Calculated properties

With PBEsol, we obtain for C₄RuSc₃(100) (#71) (slab thickness = 6.6 Å) a surface energy γ of 2.27 J/m².